Computed values

HSE06 hybrid DFT run on Cs2SnCl2I2 (I4/mmm), neutral Sn-on-I antisite, 35-atom cell, from the pure elements finished: ΔE_f = 4.0 eV
rVV10 run on MgSn3O4 (C2/m) finished: modulus of rigidity (Hill average) = 17.38 GPa, Hill-averaged Young's modulus = 44.61 GPa, Poisson's ratio (Voigt–Reuss–Hill average) = 0.283
rev-vdW-DF2 run on (110) Hf4C3N surface (P4/mmm), 4.6 Å film finished: electron work function = 3.1 eV
HSE06 hybrid DFT run on (11-20) Au2SnBi surface (P-6m2), 6.7 Å film (remark: doubtful: it includes the strain energy of another functional's geometry) finished: surface energy σ = 0.6 J m⁻²
MACE-MPA-0 (machine-learned potential) run on (001) VPd2NiGe2 surface (P-4m2), 13.3 Å film finished: surface energy σ = 0.9 J m⁻²
WC run on Au2Cu (Pnma), (001) surface, 8.3 Å film finished: near-Fermi-level density of states (DOS, window half-width ≈ 0.2 eV) = 0.327 states/eV per atom
DFT (PBEsol) run on CaAl2SiO6 (Cc), Ge_Al (4-fold site), 1 in 8 finished: net μ_spin per cell = 1 μ_B, maximum local spin moment = 0.157 μ_B
PET-OMat-S (machine-learned potential) run on CrMoB2 (Amm2) finished: atomic volume = 9 A^3/atom
r2SCAN meta-GGA run on Pt3Au (R-3m), neutral V_Au, 36-atom cell, Pt-rich finished: ΔE_f = 0.5 eV
r2SCAN meta-GGA run on Sc5In3N8 (P2/m), neutral V_In (site 2 of 2), 32-atom cell, from the pure elements finished: ΔE_f = 5.4 eV
HSE06 hybrid DFT run on (110) La5AgIn4 surface (P4/mmm), 10.4 Å film finished: calculated energy band gap = 0.0 eV
SevenNet-l3i5 (machine-learned potential) run on BaAgF5 (P-1), neutral V_F (site 2 of 5), 28-atom cell, from the pure elements finished: ΔE_f = 1.7 eV
DFT-LDA run on (110) NiAlP surface (F-43m), 3.8 Å film finished: electron work function = 4.6 eV
HSE06 hybrid DFT run on LiYMo3O8 (P3m1) finished: lattice parameter a = 5.748 angstrom, cell length c = 5.178 angstrom; vs experiment: a = 5.781, c = 5.153 Å (powder diffraction)
DFT (PBEsol) run on BaMg2Ag4Zn (R-3m) finished: near-Fermi-level density of states (DOS, window half-width ≈ 0.2 eV) = 0.445 states/eV per atom
HSE06 hybrid DFT run on (110) FePtCu2 surface (P4mm), 7.6 Å film finished: near-Fermi-level density of states (DOS, window half-width ≈ 0.2 eV) = 0.330 states/eV per atom, degree of spin polarisation around E_F = -35.35 %, maximum local spin moment = 3.467 μ_B
HSE06 hybrid DFT run on (110) HfZr3N4 surface (P4/mmm), 9.1 Å film finished: near-Fermi-level density of states (DOS, window half-width ≈ 0.2 eV) = 0.354 states/eV per atom
r2SCAN+rVV10 run on (110) TiNbV surface (P4/nmm), 8.9 Å film finished: near-Fermi-level density of states (DOS, window half-width ≈ 0.2 eV) = 1.387 states/eV per atom
r2SCAN+SOC run on (11-20) RuB surface (P-6m2), 8.5 Å film (remark: doubtful: it includes the strain energy of another functional's geometry) finished: surface energy σ = 3.1 J m⁻²
DFT (PBEsol) run on Fe2CoPt2Ni3 (P4mm), Rh_Co, 1 in 4 finished: near-Fermi-level density of states (DOS, window half-width ≈ 0.4 eV) = 0.924 states/eV per atom, degree of spin polarisation around E_F = -47.75 %, net μ_spin per cell = 39.76 μ_B, maximum local spin moment = 2.979 μ_B
HSE06 hybrid DFT run on Ag3VS3Se (R3m) finished: calculated widest band gap in the vicinity of the Fermi level = 1.691 eV, calculated electronic gap between occupied and empty levels = 1.691 eV
r2SCAN meta-GGA run on Zr4C2SiSn (P-6m2), neutral V_C, 32-atom cell finished: mean radial shift ⟨Δr⟩ of the defect's first neighbours (negative if inward) = 0.067 angstrom, maximum host-atom displacement = 0.073 angstrom
PBEsol+D3(BJ) run on Mg2Al2Se3Te2 (P-3m1) finished: harmonic mean of the directional hole effective masses = 0.517 m₀, modulus of rigidity (Hill average) = 22.89 GPa, Hill-averaged Young's modulus = 58.35 GPa, C11 = 84.79 GPa, C12 = 31.14 GPa
DFT (PBEsol) run on NaF3 (R-3m), Cl_F (4-fold site), 1 in 24 finished: substitutional energy = 0.7 eV